With HSE06@PBE, we obtain for magnesium indium sulfide in P63mc, No. 186 a calculated band gap of 1.37 eV.
Calculations on Cu5VNb4 in P4/mmm, No. 123 with GAM yield a volume of 14.9 Å³ per atom.
Calculations on Ni3Fe4Mn in Pmm2, No. 25 with AM05 (remark: doubtful: it includes the strain energy of another functional's geometry) yield a formation energy of 0.02 eV per atom.
With PET-OMat-S (machine-learned potential), we obtain for Mn2PdCu3Fe6 in P4/mmm, No. 123 an elastic constant C44 of 118.0 GPa, a Poisson's ratio (Hill average) of 0.266, a longitudinal speed of sound in a polycrystal of 5.418 km/s, a transverse speed of sound in a polycrystal of 3.058 km/s and an elastic Debye temperature of 443.5 K.